Computed values

| Formula | Symmetry | Functional | Remark | E_mix (ref. Ta3Ge and Ta3Ga, both Pm-3n) [meV atom⁻¹] |
|---|---|---|---|---|
| Ta12GaGe3 | Fm-3 | LDA | doubtful: it includes the strain energy of another functional's geometry | 1.992 |